CsNaK2Cl4 [Amm2, orthorhombic] by DFT-r2SCAN (remark: doubtful) → directionally averaged hole effective mass (harmonic mean) 3.024 m0
WMoSe4 [Pmma, orthorhombic], 2D slab, 4-layer-thick film by PBE+D3(BJ) → directionally averaged hole effective mass (harmonic mean) 0.867 m0
SnSSe [Cm, monoclinic] by PBE+D3(BJ) → directionally averaged hole effective mass (harmonic mean) 0.424 m0
Mg2Zn3Cd3O8 [Pm, monoclinic] by mBJ → directionally averaged hole effective mass (harmonic mean) 1.156 m0
Al6PN5 [Cm, monoclinic] by DFT-PBEsol → directionally averaged hole effective mass (harmonic mean) 0.737 m0
HgZnSe2O8 [Pm, monoclinic] by PW91 (remark: doubtful) → directionally averaged hole effective mass (harmonic mean) 2.850 m0
HfSSe [Cm, monoclinic], 2D slab, 1-layer by PBE+D3(BJ) → directionally averaged hole effective mass (harmonic mean) 0.207 m0
WSSe [P-3m1, trigonal] by PBE+D3(BJ) → directionally averaged hole effective mass (harmonic mean) 0.754 m0